| Compound | System | Method | Remark | Result |
|---|---|---|---|---|
| dried a-SiO2 with strained, exposed Si atoms and 1.4 free OH groups per nm² | C atom (bonded to 3 H and O) of intact adsorbed Hf(MeCp)2Me(OMe), coverage = 0.69/nm2 | PBEsol ΔSCF on r²SCAN+rVV10 geometries | not checked against measurements; one small patch, and a learned potential made the glass; the surface is metastable, as it has a lower form | core-level C 1s binding-energy shift (relative to C bonded to 3 H and O in gaseous Hf(MeCp)2Me(OMe)) 0.13 eV |
| (0001) face of ruthenium with 25% of its hcp hollows filled by oxygen in a 2×2 superstructure | C atom (in C9H15Pt; bonded to 2 H and C, and to 2 Ru of the surface) of the adsorbed product of the step Pt(MeCp)Me3 → C9H15Pt* + H* (Pt(MeCp)Me3 dissociates at a C-H bond of the ring's methyl), coverage = 0.99/nm2 | r²SCAN ΔSCF on r²SCAN+rVV10 geometries | not checked against measurements; the product may have lower forms | core-level C 1s binding-energy shift (relative to C bonded to 3 H and C in gaseous Pt(MeCp)Me3, after adding the adsorbate-free surface's work function) -1.68 eV; initial-state part of the C 1s shift (relative to C bonded to 3 H and C in gaseous Pt(MeCp)Me3, after adding the adsorbate-free surface's work function) 1.78 eV; final-state (screening) part of the C 1s shift (relative to C bonded to 3 H and C in gaseous Pt(MeCp)Me3, after adding the adsorbate-free surface's work function) -3.46 eV |
| pristine (-111) facet of m-HfO2 | C atom (bonded to 2 H, C and Ga; C-C 1.53 Å, C-Ga 1.98 Å) of intact adsorbed GaEt3, coverage = 0.76/nm2 | r²SCAN ΔSCF on r²SCAN+rVV10 geometries | not checked against measurements | core-level C 1s binding-energy shift (relative to C bonded to 2 H, C and Ga in gaseous GaEt3) -1.14 eV; initial-state part of the C 1s shift (relative to C bonded to 2 H, C and Ga in gaseous GaEt3) -0.16 eV; final-state (screening) part of the C 1s shift (relative to C bonded to 2 H, C and Ga in gaseous GaEt3) -0.98 eV |